crystal & symmetry & functional & modulus of rigidity [GPa] & modulus of elasticity in tension [GPa] \\
\hline
GaCo$_5$B$_2$ & Immm & r2SCAN meta-GGA & 99 & 256 \\